At the HSEsol level, AlAsPSc(100) (space group Pmn21, no. 31) (8.2 Å thick film) (remark: doubtful: the cells may differ in a second way, such as a distortion that only some of them made, so their differences needn't come from the stated change) shows a computed Eg^dir of 1.541 eV.
At the HSE06@PBE level, ferroelectric lithium niobate(11-20) (10.4 Å thick film) shows a computed Eg^dir of 5.038 eV. When bulk LiNbO3 (R3c) is measured, the smallest direct gap is 3.9 eV (single crystal, 298 K, direct transition).